Crystal & Symmetry & Case & Theory & Remark & Result \\
\hline
orthorhombic TiVO4 & Pmc21 & +0.75% isotropic strain within the (001) plane & BLYP & - & net magnetization 0.2 μ_B/atom \\
YScO3 & Pnma & - & HSE06+BSE & - & Eb^exc of the direct-exciton ground state 0.601 eV; energy of the first bright exciton 5.696 eV; onset of the high-absorption region (α ≥ 10/μm) 5.600 eV; reflectance at 589 nm 13.15 %; refractive index at a wavelength of 589 nm 2.138 \\
hexagonal CaPdO3 & P63mc & - & evGW0@r²SCAN & - & calculated E_gap 3.8 eV \\
triclinic BaSi7P10 & P1 & - & SCAN & - & electron effective mass m* 0.35 m0 \\
tetragonal ordered Rb0.5Na0.5BaP & P-4m2 & - & PBEsol & - & second-order elastic constant C13 14.76 GPa; second-order elastic constant C33 50.45 GPa; second-order elastic constant C44 6.44 GPa; polycrystalline Poisson's ratio ν (Hill average) 0.330; longitudinal wave velocity of the polycrystalline aggregate 3.392 km/s; polycrystalline shear wave velocity 1.709 km/s \\
tetragonal Ru2RhNiAl4 & P4mm & - & HISS+SOC & doubtful & N(E) within ~0.2 eV of EF 0.207 states/eV per atom \\
trigonal NbMn8Ru3 & P3m1 & - & SevenNet-0 (machine-learned potential) & - & bulk modulus B0 229 GPa \\
monoclinic SnHfS2Se2 & C2/m & - & r²SCAN+D3(BJ) & - & D_calc 5.847 g/cm3; average nearest-neighbor distance 2.598 Å; lattice parameter a 13.74 Å; b 3.701 Å; c lattice constant 6.523 Å; conventional unit cell angle β 117.3 deg \\